Calculations on Co(PF₃)₃ adsorbed on the Co(0001) surface with rev-vdW-DF2 (remark: a bond is so stretched that an adsorbate may be little more than its pieces; a ligand is bound by another atom than usual; some starts fell apart, so it may be short-lived) yield a nearest-neighbour distance from adsorbate Co to surface Co of 2.22 Å, a nearest surface Co distance from adsorbate P of 2.05 Å, a maximum F-P bond length within the adsorbate of 1.67 Å and a Co–F bond length in the adsorbate of 2.21 Å.